Computed values

| formula | case | functional | remark | result |
|---|---|---|---|---|
| α-cristobalite SiO2 cut along the (101) plane and hydroxylated to 4.9 Q³ Si–OH groups per nm² | etch step (*O)3SiH + HF(g) + H2O(g) → (*O)2SiHF + *OH + H2O(g) (HF breaking the Si-O back bond, with H2O as the proton's relay), 1.63 nm² surface cell | rev-vdW-DF2//r2SCAN+rVV10 | not checked against measurements | co-adsorption energy of both molecules before reaction (negative if bound) -1.29 eV; reaction energy (from the separated reactants to the separated products) 0.11 eV; reaction energy (from the separated reactants to the separated products, at the best site found) -0.42 eV; reaction energy (from the separated reactants to the adsorbed products, before desorption) -0.38 eV |
| mono-H-terminated Si(111), one H per top-layer Si | etch step (*Si)3SiH + HF(g) + H2O(g) → (*Si)3SiF + H2(g) + H2O(g) (HF replacing H, with H2O as the proton's relay), 1.15 nm² surface cell | rev-vdW-DF2//r2SCAN+rVV10 | not checked against measurements | co-adsorption energy of both molecules before reaction (negative if bound) -0.62 eV; reaction energy (from the separated reactants to the separated products) -0.98 eV; reaction energy (from the separated reactants to the adsorbed products, before desorption) -1.24 eV; desorption energy of both gaseous products 0.26 eV |